Computed values

crystal	space group	system	functional	remark	result
anatase TiO<sub>2</sub>(101) after O-to-Br exchange of 1.7 O atoms/nm² (2 Br per O removed), starting from the clean surface	-	removal of one surface atom as TiBr4(g), surface area of 1.16 nm² per cell	RPBE//r2SCAN+rVV10	not checked against measurements; an upper bound	energy of removal at the most favourable site found, using surface ligands where any are needed 3.31 eV
bare AlN(10-10) following fluorine adsorption, 2.2 × 10¹⁴ cm⁻² F added	-	reaction F(g) → F(surface), surface area of 0.93 nm² per cell	RPBE//r2SCAN+rVV10	not checked against measurements	ΔE<sub>r</sub> averaged over coverage from 0 to this value -4.50 eV
Al3Hf	I4/mmm	randomly placed Hf atoms on Al sites, D022 structure, 6.2 per 100 lattice sites, or 8% of the Al sites	DFT (PBEsol)	-	typical spacing from one hafnium atom to the closest other hafnium atom 2.96 angstrom; typical separation of Hf from its nearest Al neighbour 2.79 angstrom; typical spacing from one aluminum atom to the closest other aluminum atom 2.79 angstrom
bare Ru(0001)	-	reaction [C2H3O2]* + HfCp(NMe2)3 → NMe2* + [C2H3O2]Hf(C5H5)(NMe2)2* (HfCp(NMe2)3 = (cyclopentadienyl)tris(dimethylamido)hafnium) at a full inhibitor layer of acetic acid (bound by AcOH → C2H3O2* + ½ H2; 7.6 per nm²), 1.57 nm² cell	r2SCAN+rVV10	not checked against measurements; from a constrained structure, not a true saddle	apparent barrier (transition state vs. separated reactants) 4.98 eV; activation barrier relative to the adsorbed state 5.58 eV
Mo	Im-3m, No. 229	atomic Cl adsorbate on the (110)-oriented surface, Cl line density of one atom per 8.1 Å of ledge, unreconstructed vicinal (5 4 -1) face with ledges along [1-11] and terraces 11.5 Å across	r2SCAN+rVV10 on rescaled PBEsol geometries	not checked against measurements	energetic preference for the best step site over the best terrace site (positive for accumulation at steps) 0.38 eV; shift in step-edge energy per unit length for terrace-to-step transfer of chlorine -46 meV/Å; log10 of the step-to-terrace site occupancy ratio (most stable site of each, dilute Boltzmann estimate at 25 °C) 6.4; log10 of the step-to-terrace site occupancy ratio (most stable site of each, dilute Boltzmann estimate at 200 °C) 4.0; log10 of the step-to-terrace site occupancy ratio (most stable site of each, dilute Boltzmann estimate at 400 °C) 2.8
InGaZnO<sub>4</sub>	P2/m, No. 10	Li-on-Zn substitution neighboring a missing In atom (Li<sub>Zn</sub>–v<sub>In</sub>), with an ordered cation distribution, In sublattice site surrounded by 6 O at 2.19 Å on average, net spin moment 2 μB when the charge is 0 and 1 μB when it is -1	DD-r2SCAN	the same atoms are lower as another defect; such barriers missed their lab check, and real ones can be far lower	ΔE<sub>b</sub> for e⁻ capture (Marcus), initial charge state 0 0.26 eV; Marcus hole-capture barrier, q = -1 0.05 eV
bare Ir(111)	-	O atom (bonded to C, and to Ir of the surface; accepting an H bond from O) of intact adsorbed acetylacetone (enol), coverage 0.98 per nm²	r2SCAN ΔSCF on r2SCAN+rVV10 geometries	not checked against measurements	core-level O 1s binding-energy shift (relative to O bonded to C in gaseous Hacac, after adding the adsorbate-free surface's work function) -1.33 eV; initial-state part of the O 1s shift (relative to O bonded to C in gaseous Hacac, after adding the adsorbate-free surface's work function) 1.82 eV; final-state (screening) part of the O 1s shift (relative to O bonded to C in gaseous Hacac, after adding the adsorbate-free surface's work function) -3.15 eV
wurtzite ZnO	P6<sub>3</sub>mc, No. 186	Na-on-Zn substitution (Na<sub>Zn</sub>), defects of charge -1 at 1 × 10²⁰ cm⁻³, no scattering by free electrons or holes	r2SCAN + T-matrix and Boltzmann transport	this method missed its lab check on dopants that give free carriers	average phonon-defect scattering rate at 1.5 THz due to the mass difference only 0.34 ns⁻¹; average phonon-defect scattering rate at 2 THz due to the mass difference only 1.0 ns⁻¹; average phonon-defect scattering rate at 3 THz due to the mass difference only 9.2 ns⁻¹; average phonon-defect scattering rate at 4 THz due to the mass difference only 25 ns⁻¹
low-k organosilicate glass (SiCOH) with a 2:3 CH3:Si ratio (Si<sub>27</sub>C<sub>18</sub>O<sub>45</sub>H<sub>54</sub> supercell)	-	reaction Si-CH3 + CH3OH → Si-OCH3 + CH4 of one molecule with one Si-CH3 bond, for one representative 1.83 Å Si–C bond, attacked Si coordinated by 3 O and 1 C, leaving C by 3 H and 1 Si, at 108°, 111° and 113° to the breaking bond	r2SCAN+rVV10	this method missed its lab check on reaction energies; the glass is a bond-switching model	Gibbs free energy of reaction at 25 °C with the byproduct released to the gas phase and each gas at 1 bar -1.18 eV; Gibbs free energy of reaction at 400 °C with the byproduct released to the gas phase and each gas at 1 bar -1.08 eV; Gibbs free energy of reaction at 900 °C with the byproduct released to the gas phase and each gas at 1 bar -0.95 eV
otherwise H-terminated Si(001)-2×1	-	band of the Si-H stretch of SiH2 bonded to two Si (the higher in wavenumber of 2 such; one mode per cell) at the reacting site before the step Cl* + H* → HCl(g) (with both atoms from the first of two neighbouring top atoms that aren't dimerised (SiH-Cl and SiH-H); each site atom also has an outer H), in-plane cell area of 2.4 nm²	DFT (PBEsol)	-	harmonic wavenumber 2146 cm⁻¹
gas-phase ion-pair formation e⁻ + Mo(NtBu)2Me2 → Mo(NtBu)Me2⁻ + NtBu⁺ (rearranged) + e⁻	-	-	B2GP-PLYP-D3(BJ)//ωB97X-D3(BJ)	not checked against measurements; a ground state's spin is unsure	reaction threshold energy from thermochemistry at 0 K 10.91 eV
Os	P6<sub>3</sub>/mmc, No. 194	-	PBEsol + non-self-consistent spin-orbit coupling on rescaled r2SCAN geometries	not checked against measurements	bulk ballistic conductance per unit area along [10-10] at room temperature 1.09 ×10¹⁵ S/m²